Computed values

Task: estimate the SCAN result for Sn4As3 (tin arsenide) (space group R-3m).
Answer: density of states within about 0.4 eV of the Fermi energy 0.315 states/eV per atom

Q: What does SCAN give for the Ca-In compound CaIn2 (space group P6_3/mmc)?
A: The density of states within about 0.4 eV of the Fermi energy is 0.164 states/eV per atom.

Q: What does GGA-PBE give for a Vac_Ta× center in bcc Ta (32-atom cell)?
A: The density of states within about 0.4 eV of the Fermi energy is 1.236 states/eV per atom.

Task: estimate the r²SCAN result for a Zn_Ga center (site 3 of 3) in Al3Ga3N5As (space group Cm) (11.1% Zn) (remark: doubtful).
Answer: density of states within about 0.4 eV of the Fermi energy 0.022 states/eV per atom

Task: estimate the GGA-PBEsol result for a Vac_Ti× center in Ti (space group Fm-3m) (36-atom cell).
Answer: density of states within about 0.4 eV of the Fermi energy 1.622 states/eV per atom

Task: estimate the WC result for In2Ga4N3As3 (space group P3m1).
Answer: density of states within about 0.4 eV of the Fermi energy 0.129 states/eV per atom

Q: What does GGA-PBE give for Ti2GeSi3 (space group C2)?
A: The density of states within about 0.4 eV of the Fermi energy is 0.364 states/eV per atom.

Task: estimate the GGA-PBEsol result for Ga substituting for Al in Al2Cu (space group P-3m1) (1 in 18).
Answer: density of states within about 0.4 eV of the Fermi energy 0.263 states/eV per atom